DFT results

Within B3LYP-D4/C-PCM, the fourth intermediate in the aqueous cleavage of the Ge-N bond of GeF3-NH2 (a cluster model of the oxidised surface of a nitride of Ge) by F⁻ (3 further explicit waters, etchant at 1 mol/L, associative path; at this point: adduct) is found to have a Ge-N distance (bond to the leaving group) of 2.033 Å, a Ge-O distance (new bond) of 1.842 Å and an angle between the new bond and the bond to the leaving group of 179 degrees. the second transition state in the aqueous cleavage of the Ge-N bond of Ge(OH)3-NHGeH3 (a cluster model of germanium oxynitride) by H2O2 (keeping its O-O bond) (3 further explicit waters, etchant at 1 mol/L, associative path; at this point: Ge-O forms and 3 H transfers) was studied in B3LYP-D4/C-PCM, where its Ge-N distance (bond to the leaving group) equals 2.061 Å, its magnitude of the imaginary frequency equals 701 cm-1, its Ge-O distance (forming bond) equals 2.004 Å and its angle between the forming bond and the bond to the leaving group equals 86 degrees.